DFT results

otherwise H-covered Ge(001)-2×1, reaction AsH3(g) → AsH2* + H* (dissociative adsorption; AsH2 goes to the Ge atom and H to the Sn atom) at the two atoms of one dimer (bare Ge and bare Sn), 2.56 nm² cell
functional: r2SCAN+rVV10
length of the newly formed As-Ge bond in the product: 2.45 Å
length of the newly formed H-Sn bond in the product: 1.72 Å